DFT results

orthorhombic HgZn$_{3}$SeTe$_{3}$ [Pmm2]
functional: TASK
remark: doubtful
hole mass (harmonic mean over directions): 0.458 m_e

orthorhombic La$_{2}$ZnSi [Pmc2$_{1}$]
functional: r²SCAN+SOC
density of states within about 0.2 eV of the Fermi level: 0.958 states/eV per atom

orthorhombic TiCuZnGe [Pmmm]
functional: r2SCAN
remark: without LO-TO splitting
top optical phonon: 306 cm-1

tetragonal Ag$_{2}$Pd$_{3}$Zn [P4/mmm]
functional: r2SCAN
density of states within about 0.2 eV of the Fermi level: 0.277 states/eV per atom

triclinic Te$_{2}$O$_{3}$F$_{2}$ [P-1], (001) in-plane biaxial strain of +2%, no out-of-plane cell relaxation
functional: rVV10
lowest optical phonon at the zone centre (negative if imaginary): 66.47 cm⁻¹

tetragonal LuZr$_{4}$ [I4/m], at the lattice parameters of ScZr$_{4}$
functional: HSEsol
calculated band gap: 0.0 eV

rhombohedral SrCO$_{3}$ [R3m]
functional: HSE06
energy of formation: -2.4 eV/atom
measured: SrCO3 (Pnma): formation enthalpy = -1220.1 kJ/mol (298 K)

orthorhombic Y$_{2}$PtAu [Amm2]
functional: r2SCAN
density: 10.32 g/cm³
mean distance to the nearest neighbour: 2.929 Å
lattice constant a: 4.563 Å
lattice constant b: 3.772 Å
lattice constant c: 10.66 Å
mean distance from the Au site to its 9 nearest neighbours: 2.995 Å